Calculated properties

Formula & Case & Method & Remark & Result \\
\hline
SiHN(C(CH3)(NCH3))(CH3) adsorbed on Co/Si-terminated CoSi2(110) & - & rev-vdW-DF2 & - & nearest-neighbour N_ads–Si_surf distance 1.76 angstrom; nearest-neighbour C_ads–Si_surf distance 2.02 angstrom; nearest-neighbour Si_ads–Co_surf distance 2.17 angstrom; shortest Si-Si bond length at the adsorbate/surface interface 2.51 angstrom; d_max(C-N) within the adsorbate 1.48 angstrom; r(C–C) within the adsorbate 1.54 angstrom \\
atomic N adsorbed on Si-terminated NbSi2(10-12) precovered with 2.0 N per nm² & 1.53 nm² cell & rev-vdW-DF2 & the surface itself rearranges; the search may have missed a lower arrangement of the layer & nearest-neighbour N_ads–Si_surf distance 1.74 angstrom; nearest-neighbour N_ads–Nb_surf distance 2.17 angstrom \\